Calculated properties

## Sr₂Ca₂MgCdAs₂Sb₂ (#8)
PET-OMat-S (machine-learned potential) results
S-wave velocity of the polycrystalline material: 2.263 km/s
elastic-constant Debye temperature TD: 240.7 K